Task: estimate the r2SCAN result for U3Pt4 (R-3).
Answer: average Bader volume of U 19.4 Å³ and average Bader volume of Pt 22.6 Å³

Task: estimate the r2SCAN result for Zr5PdBi3 (P63/mcm).
Answer: average Bader volume of Zr 17.1 Å³, average Bader volume of Pd 22.5 Å³ and average Bader volume of Bi 30.9 Å³

Q: What does r2SCAN give for TiNi2Zn (#123)?
A: The average Bader volume of Ti is 9.4 Å³, the average Bader volume of Ni is 14.2 Å³ and the average Bader volume of Zn is 12.3 Å³.

Task: estimate the r2SCAN+rVV10 result for Rb2NaAlCl6 (Fm-3m).
Answer: average Bader volume of Rb 27.5 Å³, average Bader volume of Na 8.4 Å³, average Bader volume of Al 4.1 Å³ and average Bader volume of Cl 30.6 Å³

Task: estimate the r2SCAN result for BaAuInSn2 (#107).
Answer: average Bader volume of Ba 28.6 Å³, average Bader volume of Au 29.2 Å³, average Bader volume of In 26.8 Å³ and average Bader volume of Sn 28.6 Å³

Q: What does r2SCAN+rVV10 give for C32H20Cl4F6N4NiS2 (#2)?
A: The average Bader volume of N is 21.2 Å³, the average Bader volume of H is 6.0 Å³, the average Bader volume of Ni is 13.0 Å³, the average Bader volume of C is 10.3 Å³, the average Bader volume of S is 16.4 Å³ and the average Bader volume of Cl is 30.7 Å³.

Task: estimate the r2SCAN+rVV10 result for Sr3Ca3As4P2 (#189).
Answer: average Bader volume of Sr 20.0 Å³, average Bader volume of Ca 15.3 Å³, average Bader volume of As 38.0 Å³ and average Bader volume of P 36.3 Å³

Q: What does r2SCAN give for Ca3IrO6 (#14)?
A: The average Bader volume of Ca is 11.6 Å³, the average Bader volume of Ir is 10.4 Å³ and the average Bader volume of O is 13.7 Å³.

Q: What does r2SCAN give for Y6MgZn2 (#71)?
A: The average Bader volume of Y is 24.7 Å³, the average Bader volume of Mg is 39.3 Å³ and the average Bader volume of Zn is 32.0 Å³.

Task: estimate the r2SCAN+rVV10 result for Ba3Al3P5 (#167).
Answer: average Bader volume of Ba 28.5 Å³, average Bader volume of Al 6.4 Å³ and average Bader volume of P 38.2 Å³

Q: What does r2SCAN give for Sc2Ir2GaAl3 (Cm)?
A: The average Bader volume of Sc is 11.4 Å³, the average Bader volume of Ir is 33.1 Å³, the average Bader volume of Ga is 17.8 Å³ and the average Bader volume of Al is 10.0 Å³.

Q: What does r2SCAN+rVV10 give for BaYAlS4 (#11)?
A: The average Bader volume of Ba is 26.7 Å³, the average Bader volume of Y is 14.9 Å³, the average Bader volume of Al is 4.7 Å³ and the average Bader volume of S is 31.3 Å³.